Computed values

Formula  Symmetry  Theory  Result
CdSnZnO3  P4mm  LDA  formation energy per atom -1.10 eV per atom
ordered Mg₀.₅Zn₀.₅Se  P6₃mc, #186  PBEsol  direction-averaged hole mass mh (harmonic mean) 0.309 m₀